Simulation summary

Q: What does HSE06 on r2SCAN geometries give for an In atom (bonded to 5 O; 3.89 Å from the defect) at an O vacancy (charge 0; the missing O was bonded to 2 Ga and 1 Zn; nearest metals Ga at 1.6 Å, Ga at 1.7 Å, Zn at 2.7 Å, Ga at 3.4 Å and Zn at 3.5 Å) in non-crystalline In–Ga–Zn oxide with [In]:[Ga]:[Zn] = 2:3:1 (remark: such values missed their lab check, which had only other elements; a learned potential made the glass; the sign means little, as η is near 1)?
A: The quadrupole coupling C_Q of ¹¹⁵In is 118 MHz.